crystal, space group, case, theory, remark, Em along [001] (no ZPE) [eV], activation energy for migration parallel to [001] including r2SCAN zero-point energy [eV]
Ti5Si3, P63/mcm, Cl migration by the interstitial mechanism, RPBE on rescaled r²SCAN geometries, not checked against measurements, 2.62, 2.61
Mo₂C, "Pbcn, no. 60", diffusion of interstitial chlorine, PBEsol on rescaled r²SCAN geometries, "not checked against measurements; the lowest interstitial has a host atom off its site, which may take a high barrier to reach; in the undisturbed crystal it would dissolve less, bind to vacancies more strongly and perhaps move faster; the small cell strains the saddle, raising its energy; reaching this path from the most stable site may cost more", 0.67, 0.66
Os, "P6₃/mmc, no. 194", diffusion of interstitial carbon, r²SCAN+rVV10 on rescaled r²SCAN geometries, the same calculation in r2SCAN missed its lab check on diffusivities, 1.41, 1.40